Calculated properties

yttrium diselenide (YSe2) (space group Immm) by r2SCAN+rVV10 => pressure coefficient of the band gap dE_g/dP -92.8 meV/GPa, calculated ∂Eg/∂(ln V) 5.15 eV, calculated volume deformation potential of the minimum direct band gap 5.25 eV, bulk modulus of elasticity 55.5 GPa
CoRh6Pt5 (space group Immm) by DFT (r2SCAN) => magnetic moment at the Co site 2.35 μB
barium magnesium disilicate (Ba2MgSi2O7) (space group P-42_1m) by DFT (r2SCAN) => hull distance 0.0 meV per atom, cohesive energy 6.14 eV atom⁻¹, density 4.24 g/cm3; vs experiment: Ba2MgSi2O7 (phase not stated): density = 4.26 g/cm³ (Eu-doped)
AlCoLi2O4 (space group C2/m) by r2SCAN+U shifted to the HSE06 gap => energy at which direct absorption first reaches 1 per micrometre 4.78 eV, calculated absorption onset energy minus bandgap 0.23 eV, energy at which direct absorption first reaches 10 per micrometre 4.85 eV, α_dir(589 nm) 0.00 per μm, ideal solar cell efficiency η (thickness L = 0.5 μm, direct absorption) 0.0 %